- amorphous phase of In-Ga-Zn-O with 2:3:1 cation stoichiometry, Ga atom (with a share of the trapped electrons; neighbours O at 1.89, 1.93 and 1.98 Å; nearest metal Ga at 2.59 Å; 1.46 Å from the defect) at an O vacancy (charge 0; the missing O was bonded to 1 In and 2 Ga; nearest metals Ga at 1.5 Å, Ga at 1.5 Å, In at 2.3 Å, Ga at 2.7 Å and Ga at 3.5 Å): LAK on r²SCAN geometries (remark: such values missed their lab check; a learned potential made the glass) C_Q(⁷¹Ga) -21.7 MHz, EFG asymmetry parameter η 0.37
- amorphous In-Ga-Zn oxide (In:Ga:Zn = 1:2:1), H atom (neighbours In at 1.75 Å (which has 5 O); nearest O at 2.51 and 2.52 Å) at interstitial H (charge -1; as H on metal; nearest metals In at 1.8 Å, Ga at 2.2 Å, Ga at 2.7 Å, Zn at 3.1 Å and In at 3.1 Å): LAK on r²SCAN geometries (remark: such values missed their lab check, which had only other elements; a learned potential made the glass; usually not the lowest form at this charge) ²H C_Q 0.063 MHz, EFG asymmetry parameter η 0.04
- lanthanum-doped wurtzite Ga₀.₇₅Sc₀.₂₅N (16.7% of cation sites), fully relaxed, single Ga₂₈Sc₁₂La₈N₄₈ SQS: PBEsol (remark: not checked against measurements) open-circuit LA velocity along c, vL^D 6.22 km/s
- Mo(110) with adsorbed H₂O₂ and no other surface species or termination layer, coverage 0.89 per nm², reacted: split into 2 × OH (on Mo), 1 O-O bond opened: RPBE (remark: the same calculation in r2SCAN+rVV10 missed its lab check) reaction energy for chemisorption from the gas, with reaction at the surface (negative = exothermic) -5.33 eV
- gas-phase reaction WF₆ + HCOOH → W(HCOO)F₅ + HF: r²SCAN-D4//ωB97X-D3(BJ) (remark: the same calculation in ωB97M-V missed its lab check on transition metals' reaction enthalpies) heat of reaction ΔH at 298 K 52.2 kJ/mol
- amorphous phase of In-Ga-Zn-O with 10:1:1 cation stoichiometry, O atom (bonded to 4 In at 2.07 to 2.33 Å) (the lower in coupling of 2 such), no defects, quench #3: LAK on r²SCAN geometries (remark: such values missed their lab check; a learned potential made the glass) ¹⁷O quadrupolar coupling constant C_Q -2.96 MHz
- C in Fd-3m, Al on C's site, charge -1, no free-carrier scattering: PBEsol (partly with r²SCAN force constants) + T-matrix and Boltzmann transport (remark: the same calculation in r2SCAN missed its lab check on dopants that give free carriers) critical defect concentration for a 10% drop in κL at 300 K 1.9e+18 cm⁻³, critical defect concentration for a 50% drop in κL at 300 K 3.3e+19 cm⁻³
- gaseous SiF3(NCO)⁻, doublet, anion of: trifluoro(isocyanato)silane: ωB97X-D3(BJ) ZPE 0.570 eV, lowest normal-mode frequency (harmonic) 48 1/cm, harmonic wavenumber of the highest-frequency mode 1765 1/cm
- amorphous phase of In-Ga-Zn-O with 1:4:1 cation stoichiometry, Ga atom (bonded to 4 O; 2.95 Å from the defect) at an O vacancy holding one H (charge +1; as H on metal; the missing O was bonded to 3 Ga; nearest metals Ga at 1.8 Å, Ga at 2.3 Å, Ga at 2.8 Å, Ga at 3.0 Å and Ga at 3.1 Å): r²SCAN (remark: such values missed their lab check; a learned potential made the glass) C_Q(⁷¹Ga) 23.2 MHz, EFG asymmetry parameter η 0.64
- gaseous RuHCl, name: chlorohydridoruthenium: PBE0-D3(BJ)//ωB97X-D3(BJ) (remark: the singlet is spin-contaminated, so the true gap may differ much; a ground state's spin is unsure) singlet energy relative to the quintet (without ZPE) 0.42 eV
- two-atom system of uncharged Ar and Sr in free space, lowest electronic state identified: scalar-relativistic r²SCAN HOMO eigenvalue at an interatomic distance of 0.25 Å -3.83 eV, HOMO eigenvalue at an interatomic distance of 0.3 Å -3.63 eV, HOMO eigenvalue at an interatomic distance of 0.35 Å -3.41 eV, HOMO eigenvalue at an interatomic distance of 0.4 Å -2.97 eV, HOMO eigenvalue at an interatomic distance of 0.45 Å -5.58 eV, HOMO eigenvalue at an interatomic distance of 0.5 Å -5.21 eV
- hydrogen-passivated (2×1) reconstruction of the silicon (001) surface, outside the reaction site, reaction GeCl4(g) → GeCl3* + Cl* (dissociative adsorption) at neighbouring atoms of two dimers in one row (bare Ge and bare Ge), in-plane supercell area 2.36 nm²: rev-vdW-DF2//r²SCAN+rVV10 (remark: r2SCAN+rVV10 missed its lab check on barriers; a lower path may exist; its electronic state is in doubt) Ea (relative to the adsorbed state) 0.07 eV, ETS relative to separated reactants -0.31 eV, Ea,rev 2.32 eV, overall reaction barrier, maximum energy rise from any state to a subsequent state 0.07 eV
- hydrogenated amorphous silicon, with 10% H (modelled as H12Si108), reaction Si-Si + H2O → Si-OH + H-Si of one molecule with one Si-Si bond, at one 2.45 Å bond picked for a low transition state, with the attacked Si bonded to 1 H and 3 Si, and the leaving Si to 4 Si at angles of 109°, 119° and 122° to the bond: r²SCAN+rVV10 (remark: this method missed its lab check on reaction energies; a learned potential made the glass; some cells of the glass have a lower form; includes a settling of the glass itself) energy of the product minus that of the free molecule plus the empty glass -2.00 eV
- interstitial H in amorphous In-Ga-Zn-O with an In:Ga:Zn atomic ratio of 1:1:2, sample #7, 162 atoms: r²SCAN (remark: a learned potential made the glass; the activation energy is too high, to judge by measurements; corrected for the glass's own relaxation) long-range migration barrier from the lowest-energy site, charge state +1 1.25 eV
- monoclinic HfO2 in P21/c, Ti on Hf's site next to a vacancy of O, charge -2, spin 1, on the O site with 4 Hf at a mean 2.20 Å, about C1 symmetry: PBEsol on HSE06 geometries sum of Hf atomic spin populations 0.30 electrons, sum of O atomic spin populations 0.34 electrons, sum of Ti atomic spin populations 1.35 electrons
- Nb₃Se₄ in P6₃/m, r²SCAN geometry: PBEsol Fermi velocity averaged over the Fermi surface 2.36 ×10⁵ m/s
- NEt3 adsorbed on amorphous SiO2 with 4.1 OH per nm², adsorbed without dissociation, 0.69/nm²: r²SCAN+rVV10 (remark: this method missed its lab check; one small patch, and a learned potential made the glass; the surface is metastable, as it has a lower form; at best metastable, as a reacted form is lower in r2SCAN+rVV10) E_slab+ads − E_slab − E_ads,free -1.03 eV
- gas-phase dissociative ionization e⁻ + BMe(OH2) → B(OH2)⁺ + CH3 + 2 e⁻: PBE0-D3(BJ)//ωB97X-D3(BJ) (remark: not checked against measurements) thermochemical onset at 0 K 10.20 eV
- polar Pca2₁ phase of ZrO₂ doped with N on 3.12% of anion sites and compensated by vacancies on 1.56% of O sites, (111) film, biaxial misfit strain -2%, Zr₃₂O₆₁N₂ computational cell, one domain, axis 1 longest, P defined relative to fluorite and pointing along axis 3: r²SCAN+rVV10 (remark: not checked against measurements) substrate-clamped piezoelectric constant d33,f in the out-of-plane direction -3.36 pm/V
- clean RuAl(110) surface, surface Ru atom (bonded to 6 Al and 4 Ru, and to C of the adsorbate; 0.1 Å above the adsorbate-free surface's top heavy atom) beside reacted SiMe3(OMe) (split into C3H9OSi (on Al and Ru) and CH3 (on Al and Ru)), coverage 1.00 × 10¹⁴ cm⁻²: RPBE ΔSCF on r²SCAN+rVV10 geometries (remark: its lab check passed, but had no case like this; other products may be lower) Ru 3d5/2 relative binding energy (substrate line set to zero) 0.10 eV
- inner-sphere complexation of [TiCl₂(H₂O)₄]²⁺ with Cl⁻ in water to give [TiCl₃(H₂O)₃]⁺ and H₂O: r²SCAN-D4/SMD//B3LYP-D4 with no outer waters (remark: the same calculation in ωB97M-V/SMD missed its lab check; the method's mean absolute error on like measurements is 8.8 log units) binding constant expressed as log10 K at 25 °C 16.5
- lone Al adatom at an A-type step edge on the Al(111) surface: r²SCAN+rVV10 step-foot site energy referenced to the terrace -0.827 eV
- CoSi2 in Fm-3m, free-standing 0.82 nm thick (111) film, 8 atomic layers, both faces Si-terminated and cut 1.53 Å above the next Si layer, 300 K, current along [10-1], by projection on atomic spheres: r²SCAN G_layer/G_total (ballistic, layer 1 from the top, Si) 7.1 %, G_layer/G_total (ballistic, layer 2 from the top, Si) 5.5 %, G_layer/G_total (ballistic, layer 3 from the top, Co) 34.7 %, G_layer/G_total (ballistic, layer 4 from the top, Si) 2.7 %
- amorphous In-Ga mixed oxide with a molar In-to-Ga ratio of 3:1, Ga atom (bonded to 4 O; 2.77 Å from the defect) at an O vacancy holding two H (charge 0; as two H on metals; the missing O was bonded to 1 In and 2 Ga; nearest metals Ga at 1.9 Å, Ga at 2.0 Å, In at 2.3 Å, In at 3.2 Å and Ga at 3.2 Å): r²SCAN (remark: such values missed their lab check; a learned potential made the glass) C_Q(⁷¹Ga) 20.6 MHz, EFG asymmetry parameter η 0.60